Calculated properties

AlN(10-10) surface with every topmost Al capped by one OH and every topmost N by one H, Si atom (in C3H9Si; bonded to 3 C, and to O of the surface) of the adsorbed product of the step O-H* + SiMe3(NMe2) → O-SiMe3* + HNMe2, adsorbed at an areal density of 1.08/nm² by r2SCAN ΔSCF on r2SCAN+rVV10 geometries (remark: its lab check passed, but had no case like this; the surface is metastable, as it has a lower form; the product may have lower forms) => Si 2p3/2 core ionization energy (relative to the vacuum level of the surface with no adsorbate, calibrated using one experimental peak) 105.47 eV
unpassivated silicon (100) in the p(2×2) tilted-dimer structure, surface Si atom (bonded to 3 Si, and to S of the adsorbate; 0.5 Å below the adsorbate-free surface's top heavy atom) beside intact adsorbed BuSH, adsorbed at an areal density of 0.85/nm² by HSE06 ΔSCF on r2SCAN+rVV10 geometries (remark: its lab check passed, but had no case like this) => Si 2p3/2 core ionization energy (relative to the vacuum level of the surface with no adsorbate, calibrated using one experimental peak) 104.97 eV, Si 2p3/2 core-level shift with respect to the substrate line 0.68 eV
bare (010) surface of NiSi (space group Pnma, b < a and b < c), surface Si atom (bonded to 4 Ni and Si, and to F of the adsorbate; 0.1 Å above the adsorbate-free surface's top heavy atom; one of 2 alike) beside reacted octafluorocyclobutane (split into C4F6 (with no bond to the surface) and 2 × F (on Si)), adsorbed at an areal density of 0.89/nm² by RPBE ΔSCF on r2SCAN+rVV10 geometries (remark: its lab check passed, but had no case like this; the thin slab distorts; the surface is metastable, as it has a lower form; other products may be lower) => Si 2p3/2 core-level binding energy relative to EF (calibrated against one experimental peak) 100.08 eV, Si 2p3/2 core-level shift with respect to the substrate line 0.41 eV
surface of dried amorphous SiO₂, with exposed Si atoms under strain and 1.4 free OH per square nanometre, Si atom (in C3H9Si; bonded to 3 C, and to O of the surface) of the adsorbed product of the step O-H* + SiMe3(NMe2) → O-SiMe3* + HNMe2, adsorbed at an areal density of 0.69/nm² by HSE06 ΔSCF on r2SCAN+rVV10 geometries (remark: its lab check passed, but had no case like this; one small patch, and a learned potential made the glass; the surface is metastable, as it has a lower form; the product may have lower forms) => Si 2p3/2 core ionization energy (relative to the vacuum level of the surface with no adsorbate, calibrated using one experimental peak) 106.36 eV, Si 2p3/2 core-level shift with respect to the substrate line -2.49 eV
clean (0001) surface of β-Si₃N₄, surface Si atom (bonded to 3 N, and to O of the adsorbate; 0.2 Å below the adsorbate-free surface's top heavy atom) beside reacted acetic acid (split into C2H3O (on N and Si) and OH (on Si)), adsorbed at an areal density of 0.67/nm² by HSE06 ΔSCF on r2SCAN+rVV10 geometries (remark: its lab check passed, but had no case like this; the surface is metastable, as it has a lower form; other products may be lower) => Si 2p3/2 core ionization energy (relative to the vacuum level of the surface with no adsorbate, calibrated using one experimental peak) 107.93 eV, Si 2p3/2 core-level shift with respect to the substrate line 1.12 eV
clean Ru(0001), Si atom (in SiH; bonded to H, and to 3 Ru of the surface) of the adsorbed product of the step SiH3(NiPr2) → SiH3* + NiPr2*, adsorbed at an areal density of 0.99/nm² by PBEsol ΔSCF on r2SCAN+rVV10 geometries (remark: its lab check passed, but had no case like this; the product may have lower forms) => Si 2p3/2 core-level binding energy relative to EF (calibrated against one experimental peak) 99.88 eV
gaseous bis(trimethylsilyl)selenium (Se(SiMe3)2), Si atom (bonded to 3 C and Se; one of 2 alike), isolated molecule by HSE06 ΔSCF on r2SCAN+rVV10 geometries (remark: its lab check passed, but lacked some of these elements) => binding energy Eb of the silicon 2p3/2 level with respect to the vacuum level on a scale anchored to one measured peak 106.06 eV, EB(Si 2p3/2) − EB(Si 2p3/2 of Si bonded to 4 H in gas-phase SiH₄) -1.04 eV
clean (001) face of TiSi₂ in the C54 structure, surface Si atom (bonded to 4 Ti and Si, and to Ru of the adsorbate; 0.1 Å above the adsorbate-free surface's top heavy atom) beside intact adsorbed RuCp2, adsorbed at an areal density of 0.64/nm² by RPBE ΔSCF on r2SCAN+rVV10 geometries (remark: its lab check passed, but had no case like this; the thin slab distorts; the surface is metastable, as it has a lower form; partly dissociated, with a bond stretched by over 18%) => Si 2p3/2 core-level binding energy relative to EF (calibrated against one experimental peak) 99.27 eV, Si 2p3/2 core-level shift with respect to the substrate line 0.19 eV
bare CoSi2(111), ending in a Si-Co-Si trilayer, surface Si atom (bonded to 3 Co and 3 Si, and to C of the adsorbate; 0.1 Å below the adsorbate-free surface's top heavy atom; one of 2 alike) beside intact adsorbed hexafluorobutadiene, coverage 0.91 per nm² by RPBE ΔSCF on r2SCAN+rVV10 geometries (remark: its lab check passed, but had no case like this; at best metastable, as a reacted form is lower) => Si 2p3/2 core-level binding energy relative to EF (calibrated against one experimental peak) 99.11 eV, Si 2p3/2 core-level shift with respect to the substrate line -0.38 eV
hydroxylated α-Al₂O₃(0001) termination with 15.3 μ-OH/nm², Si atom (bonded to 2 H, and to O of the surface) of intact adsorbed SiH2, adsorbed at an areal density of 0.73/nm² by HSE06 ΔSCF on r2SCAN+rVV10 geometries (remark: its lab check passed, but had no case like this) => Si 2p3/2 core ionization energy (relative to the vacuum level of the surface with no adsorbate, calibrated using one experimental peak) 104.17 eV
p(2×2)-O/Ir(111) (0.25 ML, fcc hollow), Si atom (in Cl3Si; bonded to 3 Cl, and to O of the surface) of reacted SiCl4 (split into Cl3Si (on Ir and O) and Cl (on Ir)), adsorbed at an areal density of 0.98/nm² by PBEsol ΔSCF on r2SCAN+rVV10 geometries (remark: its lab check passed, but had no case like this; other products may be lower) => Si 2p3/2 core-level binding energy relative to EF (calibrated against one experimental peak) 101.98 eV
ZrO₂(-111) (monoclinic, hydroxylated, bridging OH at 4.5 nm⁻²), Si atom (in SiH2; bonded to 2 H, and to 2 O and Zr of the surface) of reacted SiH2I2 (split into SiH2 (on O and Zr), I (on Zr) and I (with no bond to the surface)), adsorbed at an areal density of 0.75/nm² by HSE06 ΔSCF on r2SCAN+rVV10 geometries (remark: its lab check passed, but had no case like this; other products may be lower) => Si 2p3/2 core ionization energy (relative to the vacuum level of the surface with no adsorbate, calibrated using one experimental peak) 106.60 eV
(0001)-oriented 4H-SiC with all top-layer Si atoms capped 1:1 by H by PBEsol ΔSCF on r2SCAN+rVV10 geometries => binding energy Eb of the 2p3/2 level of interior silicon approximately 4 Å deep (with respect to the vacuum level, aligned to one measured peak) 105.58 eV, binding energy Eb of the 1s level of interior carbon approximately 4 Å deep (with respect to the vacuum level, aligned to one measured peak) 288.17 eV